{"formula": "spinel cadmium indium selenide", "case": "uniaxial strain ∥ [111]: +0.8%", "xc": "PBE", "strain energy per atom [meV/atom]": 0.318, "applied uniaxial stress (σ > 0 for tension) [GPa]": 0.525}
{"formula": "SnGe", "sg": "I-4m2", "case": "+1% biaxial strain in the (110) plane", "xc": "GFN1-xTB (tight binding)", "strain energy per atom [meV/atom]": 2.425, "half-trace of the in-plane stress tensor (compression negative) [GPa]": 1.776}
{"formula": "CoZr3Ni2Si3", "sg": "P3m1", "case": "-2% biaxial strain in the (0001) plane", "xc": "PET-MAD-S 1.6 (machine-learned potential)", "strain energy per atom [meV/atom]": 6.386, "half-trace of the in-plane stress tensor (compression negative) [GPa]": -3.076}
{"formula": "CuIn5Se8", "sg": "P-42m", "case": "-2% biaxial strain in the (001) plane", "xc": "PBEsol", "strain energy per atom [meV/atom]": 3.813, "half-trace of the in-plane stress tensor (compression negative) [GPa]": -1.047}
{"formula": "Hf3P2S3", "sg": "No. 189", "case": "-4.5% (0001) biaxial strain, out-of-plane dimension fixed", "xc": "PET-MAD-S 1.6 (machine-learned potential)", "strain energy per atom [meV/atom]": 102.3, "half-trace of the in-plane stress tensor (compression negative) [GPa]": -21.01}
{"formula": "In2GaAs2Sb", "sg": "No. 8", "case": "-0.8% biaxial strain parallel to (100)", "xc": "PET-OMat-S (machine-learned potential)", "strain energy per atom [meV/atom]": 1.101, "half-trace of the in-plane stress tensor (compression negative) [GPa]": -0.765}
{"formula": "Cu3CoNi2P3", "sg": "No. 38", "case": "-1% biaxial strain parallel to (010)", "xc": "MS2", "remark": "doubtful: it includes the strain energy of another functional's geometry", "strain energy per atom [meV/atom]": -2.086}
{"formula": "Ti2NbTa2C5", "sg": "No. 12", "case": "+1.5% biaxial strain parallel to (100)", "xc": "SevenNet-0 (machine-learned potential)", "strain energy per atom [meV/atom]": 6.625, "half-trace of the in-plane stress tensor (compression negative) [GPa]": 6.471}
{"formula": "TaMo3S5Se3", "sg": "No. 156", "case": "+3% biaxial strain parallel to (0001)", "xc": "rev-vdW-DF2", "strain energy per atom [meV/atom]": 23.68, "half-trace of the in-plane stress tensor (compression negative) [GPa]": 6.502}
{"formula": "Ga5PAs4", "sg": "No. 82", "case": "-1.5% biaxial strain parallel to (001)", "xc": "PET-OMat-S (machine-learned potential)", "strain energy per atom [meV/atom]": 3.484, "half-trace of the in-plane stress tensor (compression negative) [GPa]": -1.642}
{"formula": "Ga5AlAs6", "sg": "No. 156", "case": "uniaxial strain ∥ [1-100]: -1.6%", "xc": "GFN1-xTB (tight binding)", "strain energy per atom [meV/atom]": 1.138, "applied uniaxial stress (σ > 0 for tension) [GPa]": -1.054}
{"formula": "SiH", "sg": "P-3m1", "case": "-3% biaxial strain in the (0001) plane, other dimensions held", "xc": "rev-vdW-DF2", "strain energy per atom [meV/atom]": 14.31, "half-trace of the in-plane stress tensor (compression negative) [GPa]": -4.839}
{"formula": "KLaSn2O6", "sg": "No. 123", "case": "+2% (110) biaxial strain, out-of-plane dimension fixed", "xc": "PET-OMat-S (machine-learned potential)", "strain energy per atom [meV/atom]": 11.12, "half-trace of the in-plane stress tensor (compression negative) [GPa]": 6.094}
{"formula": "Pb2TiSnO6", "sg": "No. 107", "case": "-0.5% biaxial strain parallel to (001)", "xc": "PBEsol", "strain energy per atom [meV/atom]": 0.529, "half-trace of the in-plane stress tensor (compression negative) [GPa]": -1.212}
{"formula": "pyrochlore ytterbium titanate", "case": "+4.5% (001) biaxial strain, out-of-plane dimension fixed", "xc": "PBEsol", "remark": "4f levels left out", "strain energy per atom [meV/atom]": 61.96, "half-trace of the in-plane stress tensor (compression negative) [GPa]": 18.32}
{"formula": "molybdenum disulfide", "case": "isolated sheet, -1.6% in-plane biaxial strain", "xc": "PBEsol", "strain energy per atom [meV/atom]": 8.677, "average in-plane stress σ_2D (+ tensile, − compressive) [N/m]": -2.956}